First-principles data

MS2 predicts that tetragonal Ba3Zr2SnO9 (P4/mmm, tetragonal) (at p = 4 GPa) has a calculated energy band gap of 3.34 eV.

PET-OMat-S (machine-learned potential) predicts that orthorhombic Ti6BC3 (Amm2, orthorhombic) has a ΔEf of -0.54 eV/atom.

HSE06@PBE predicts that a sheet of MoS3 has an electron affinity of 4.90 eV.

optB88-vdW gives trigonal YAl2N3 (P-3m1, trigonal) (at the lattice parameters of YSc2N3) a calculated energy band gap of 1.12 eV.

SevenNet-0 (machine-learned potential) predicts that MnFeNi (Cm) has a B0 of 292 GPa.

DFT-PBE predicts that a sheet of moly disulfide (uniaxial Δa/a0 = +3%, with a the shortest lattice vector) has an avg. NN distance rNN of 2.404 Å, a geometric thickness (center to center of the outermost atoms) of 3.104 Å, a minimum first-shell coordination distance d_min of Mo of 2.404 Å, a maximum distance from Mo to its first-shell neighbors of 2.430 Å and a resulting in-plane strain in the transverse direction of -0.771 %.

AM05 predicts that Cd5S2SeTe2 (I-4m2) (-1.2% uniaxial strain along [001]) has a strain energy of 0.316 meV per atom and an applied uniaxial stress (σ > 0 for tension) of -0.289 GPa.

PBE+D3(BJ) predicts that trigonal HfGeS3Se (P3m1, trigonal) has an atomic volume of 21.2 Å^3/atom.